First-principles data

BaSr2CrF8 (P-1), (110) surface, 10.6 Å film; MS1; EA 1.67 eV
tetragonal NiK3O2(100) surface (P42/mnm), 6.0 Å thin film; r²SCAN+rVV10; EA 1.67 eV
tetragonal CdAg2GeS4(100) surface (I-42m), 5.6 Å thin film; DFT-r2SCAN; EA 4.52 eV
monoclinic SnPb4SSe4(010) surface (C2/m), 4.3 Å thin film; DFT-PBEsol; EA 3.31 eV
tetragonal PdAsO4(110) surface (I41md), 9.2 Å thin film; r²SCAN+D3(BJ)-ATM; EA 7.31 eV
monoclinic Sn2Ge2S3Se5 (Pm), nanosheet, N = 3 layers; HSEsol (remark: doubtful); EA 5.64 eV
tetragonal Ga2SiSe(110) surface (I-42d), 8.0 Å thin film; DFT-HSE06; EA 3.90 eV
tetragonal ZnHg2Cd2Se5(100) surface (I-4m2), 6.4 Å thin film; DFT-PBEsol; EA 4.40 eV
rhombohedral cesium hexafluoroaurate(V) (R-3m), (11-20) face, 8.1 Å thin film; DFT-PBEsol; EA 6.35 eV
trigonal Zn3MgSSe3(11-20) surface (P3m1), 6.0 Å thin film; HSEsol; EA 3.25 eV
PtSn2S5Se, neutral vacant Sn site (next to 6 S) in a sheet, supercell size: 27 atoms; optB88-vdW (remark: doubtful); EA 4.80 eV
rhombohedral cesium dibromoiodate(I) (R-3m), (11-20) face, 9.6 Å thin film; r²SCAN+SOC; EA 3.97 eV
Na3H2I, (100)-oriented slab, slab thickness of about 9 Å, indexed in the ordered cell, Na atoms nearest the surface replaced with K; DFT-PBEsol; EA 0.83 eV
tetragonal Ba4AsP(101) surface (P4/mmm), 8.8 Å thin film; DFT-HSE06; EA 1.70 eV
monoclinic CuLaCaTe3(010) surface (P21/m), 6.4 Å thin film; DFT-PBEsol; EA 3.62 eV
monoclinic RuAsSe(110) surface (P21/c), 8.2 Å thin film; MVS; EA 4.95 eV
monoclinic diantimony trisulfide (P21/m), nanosheet, N = 2 layers; EV93; EA 3.43 eV
monoclinic PtZrSe4 (C2/m), nanosheet, N = 2 layers; HSE06+D3; EA 4.51 eV
SiSe2 (P-4m2), sheet, 2 layers; rVV10; EA 4.09 eV
monoclinic Al2SrBa2As4(010) surface (C2/m), 4.2 Å thin film; DFT-PBEsol; EA 2.14 eV
rhombohedral Al3InPAs3(11-20) surface (R3m), 6.1 Å thin film; DFT-r2SCAN; EA 4.82 eV
orthorhombic Hg4MgSeTe4(100) surface (Imm2), 9.1 Å thin film; HISS; EA 3.97 eV
Mg3BN3 (P4/mmm), (110) surface, 8.7 Å film; optB88-vdW; EA 3.46 eV
orthorhombic PdKH(100) surface (Cmcm), 8.2 Å thin film; DFT-HSE06; EA 2.45 eV
cubic RhNaRb2F6(110) surface (Fm-3m), 9.0 Å thin film; N12; EA 3.49 eV
layered perovskite TiLaNaO4(100) surface, 3.7 Å thin film; AM05; EA 1.69 eV
Cd3ZnS3Te (P3m1), (11-20) surface, 10.3 Å film; DFT-r2SCAN; EA 3.93 eV
Ga2GeS (I-42d), (110) surface, 15.8 Å film; DFT-PBEsol; EA 4.06 eV
rhombohedral bismuth sulphide(0001) surface (R-3c), 6.2 Å thin film; DFT-r2SCAN; EA 3.68 eV
tetragonal AlZn2AgSe4(100) surface (I-42m), 8.6 Å thin film; DFT-HSE06; EA 4.28 eV
AgBSe2, (110)-oriented slab, slab thickness of about 8 Å, indexed in the ordered cell, Se atoms nearest the surface replaced with Te; DFT-HSE06; EA 3.58 eV
rhombohedral SnGe4S3Te2(11-20) surface (R3m), 4.0 Å thin film; DFT-r2SCAN; EA 3.85 eV